{"compound": "TiO₂:V (anatase, 4 V in place of Ti plus 1 vacant Ti site per 16 f.u.)", "system": "minimum-energy configuration among those examined, symmetry C2, at zero applied stress, ideal anatase axes ordered a ≤ b", "method": "PBEsol on r2SCAN+rVV10 geometries", "remark": "not checked against measurements", "⟨Z*aa⟩ of O [e]": -2.99, "average Born dynamical charge of O along b [e]": -2.99, "mean cc component of the Born effective charge tensor of O [e]": -2.64}
{"compound": "tetragonal lead titanate", "system": "Ca(Ti)", "method": "r2SCAN with HSE06 band edges", "remark": "a further charge may be stable", "maximum stable charge state, q_max [e]": 0.00, "lowest thermodynamically stable charge state [e]": -2}
{"compound": "alpha-alumina", "space_group": "R3̄c", "system": "V(O)-Ga(Al) pair, μ_tot(q = +1) = 1 μB, μ_tot(q = 0) = 0 μB", "method": "r²SCAN", "remark": "one charge is never the lowest (negative U); such values missed their lab check", "relaxation energy in charge state +1, from the equilibrium geometry of charge state 0 [eV]": 1.70, "Huang–Rhys S of the final charge state +1 after a vertical transition at the geometry of charge state 0": 49, "effective phonon energy at charge +1, +1/0 configuration coordinate [meV]": 29, "relaxation energy in charge state 0, from the equilibrium geometry of charge state +1 [eV]": 1.80, "Huang–Rhys S of the final charge state 0 after a vertical transition at the geometry of charge state +1": 53, "effective phonon energy at charge 0, +1/0 configuration coordinate [meV]": 29}
{"compound": "β-Ga2O3", "space_group": "C2/m", "system": "Cd on Ga's site, on the Ga site with 6 O neighbours at a mean 2.00 Å, net spin 2 μB at charge +1 and 1 μB at charge 0", "method": "DD-r2SCAN", "remark": "such values missed their lab check", "full width at half maximum of the emission band at 0 K for electron capture at charge +1 [eV]": 0.55}
{"compound": "HZO", "space_group": "Pc", "system": "W(Hf)-La(Zr) pair, polar orthorhombic phase, Hf and Zr in alternate (001) planes, charge -2, spin 3/2, about C1 symmetry, nucleus: O with 1 Hf at 2.03 Å and 2 Zr at 2.04 to 2.15 Å, 2.85 Å from the atom with the most spin", "method": "HSE06", "¹⁷O principal hyperfine coupling constant (smallest in magnitude) [MHz]": -8.92, "intermediate-magnitude principal value of the ¹⁷O hyperfine tensor [MHz]": -9.04, "largest-magnitude principal value of the ¹⁷O hyperfine tensor [MHz]": -11.9, "core-polarisation term of the isotropic ¹⁷O HFCC [MHz]": 0.47}
{"compound": "RuTi", "space_group": "Pm3̄m", "system": "Ir in solid solution, chemical-potential range limited by precipitation of the pure elements or by vacancies forming spontaneously, without other compounds as competing phases", "method": "r²SCAN", "remark": "this method missed its lab check; this route is in doubt", "equilibrium activation energy Q for diffusion via Ru vacancies in the Ru-rich limit, measured from its lowest-energy site [eV]": 7.64, "activation energy for Ti-vacancy-mediated diffusion at equilibrium under Ru-rich conditions, referenced to the most stable site [eV]": 5.95, "activation energy for Ru-vacancy-mediated diffusion at equilibrium under Ti-rich conditions, referenced to the most stable site [eV]": 5.95, "equilibrium activation energy Q for diffusion via Ti vacancies in the Ti-rich limit, measured from its lowest-energy site [eV]": 11.04}
{"compound": "NH₃-assisted H₂O₂ oxidation of the Si–H bond in Si(SiH₃)₂F-H in water (Si cluster model)", "system": "nonconcerted oxidation, 3 additional explicit H₂O, 1 M preformed etchant complex", "method": "ωB97M-V/SMD//B3LYP-D4", "remark": "this method missed its lab check", "electronic energy ΔE of the prereaction complex referenced to the free reactants [kJ/mol]": -32.6, "Eel(adduct intermediate) − Eel(separated reactants) [kJ/mol]": -67.4, "relative electronic energy of the product complex (separated reactants set to zero) [kJ/mol]": -487.8}
{"compound": "surface reaction AlH(CH₃)₂* → Al(CH₃)₂* + H* over NiAl(110) (Al/Ni termination) at an iPr-dad coverage of 1.2 per nm²", "system": "1.64 nm² cell, iPr-dad: 1,4-diisopropyl-1,4-diazabutadiene", "method": "harmonic transition-state theory on rev-vdW-DF2", "remark": "this method missed its lab check on clean surfaces' barriers", "log10 of the forward rate constant in s⁻¹ at 200 °C": 12.7, "log10 of the forward rate constant in s⁻¹ at 300 °C": 12.8, "log10 of the forward rate constant in s⁻¹ at 400 °C": 12.8, "log10 of the reverse rate coefficient in s⁻¹ per surface site at 300 °C, for unit coverages of the reacting species": 11.2, "common logarithm of the reaction probability per surface collision from the gas phase at 300 °C, layer blocking not included": 0.0}
{"compound": "MoSi2", "space_group": "I4/mmm", "system": "S trapped at a vacancy of Mo, S next to 5 Si, including the vacancy's formation, S taken from H2S with release of H2, removed Mo referred to the pure element", "method": "r²SCAN", "remark": "not checked against measurements; vacancy energies converge slowly with the cell's size in this crystal", "solution energy E_sol excluding zero-point energy [eV]": 5.95, "ZPE-corrected solution energy [eV]": 5.86}
{"compound": "reaction 4 Ni2Al3(s) + [Al(N(CH3)2)3]2(g) → 8 NiAl(s) + 6 AlN(s) + 3 C(s) + 9 CH4(g)", "method": "optB88-vdW//rev-vdW-DF2", "remark": "this method missed its lab check, putting depositions too far uphill", "reaction energy from total electronic energies [eV]": -17.19, "reaction Gibbs energy at 200 °C with all gaseous species at partial pressures of 1 bar [eV]": -22.74, "reaction Gibbs energy at 300 °C with all gaseous species at partial pressures of 1 bar [eV]": -23.72, "reaction Gibbs energy at 400 °C with all gaseous species at partial pressures of 1 bar [eV]": -24.68}
{"compound": "vacancy on the O sublattice at the 180° ferroelectric domain wall on (100) in polar orthorhombic (Pca2₁) HfO₂", "system": "no sign change of the tetragonal X2⁻ mode, polar layers in register, net charge +1, defect at fractional position (0.25, 0.75, 0.25) of the nonpolar parent, O site with CN = 3, wall area 51 Å² per defect", "method": "PBEsol on r2SCAN+rVV10 geometries", "remark": "not checked against measurements; uncorrected for its images' field, which can attract the wall", "magnitude of the energy change of the defect from one domain to the other [eV]": 0.004}
{"compound": "Al8Mo3", "space_group": "C2/m", "system": "interstitial C next to a vacancy of Al, vacancy on the 4i Al site whose nearest neighbor is Al at 2.68 Å, cell with β = 101°", "method": "RPBE", "remark": "not checked against measurements", "ΔEf relative to the most stable C site (Al-rich limit set by E_f = 0 for a native defect) [eV]": 2.22, "ΔEf relative to the most stable C site (Mo-rich limit set by E_f = 0 for a native defect) [eV]": 1.33, "formation energy relative to the most stable C site, at the midpoint of the chemical potential range [eV]": 1.78}